ThAc₂O₄Te [P4/mmm]
functional: r²SCAN
calculated band gap: 2.6 eV

CaPtSi3 [I4mm]
functional: phonons alone in r²SCAN, at 300 K
mean free path of electrons at 300 K in r2SCAN: 7.9 nm

ZnMo₂Ta₂Ti₃ [P4/mmm]
functional: r²SCAN
volume: 16 Å³/atom

KNa2TaSe4 [I-42m]
functional: r²SCAN
formation energy: -1.2 eV/atom

AlNiTh [P6̄2m]
functional: r²SCAN
volume: 19 Å³/atom

GeMoO4 [I41/a]
functional: r²SCAN
magnetic moment: 0.0 μB/atom

Ga₂BeO₄ [P2₁/m]
functional: r²SCAN, of the electrons alone, at long wavelengths
refractive index: 1.774
birefringence: 0.016

MgLi₄Sb₂ [R3m]
functional: r²SCAN
density: 3.42 g/cm³
cohesive energy: 2.59 eV/atom